First-principles data

Within v2-sregTM, Ca2MgS3 (#71) is found to have a computed band gap of 2.73 eV.